First-principles data

When C₅H₇N₁₁O₆ [P-1] (at 1 GPa) is calculated with TM (remark: doubtful), the directional harmonic mean hole mass ⟨1/mh*⟩⁻¹ is 8.578 m_0.

We ran MGGAC on Ba2AuO2I [R-3m] (remark: doubtful) and found that its directional harmonic mean hole mass ⟨1/mh*⟩⁻¹ is 4.955 m_0.

We ran DFT-PBEsol on Na₂CdCl₄ [C2/m] (remark: doubtful) and found that its directional harmonic mean hole mass ⟨1/mh*⟩⁻¹ is 1.060 m_0.

When Sb₄O₂S₂TeSe [P-1] (P-1 order with 100% unlike pairs) is calculated with r2SCAN-L, the directional harmonic mean hole mass ⟨1/mh*⟩⁻¹ is 0.562 m_0.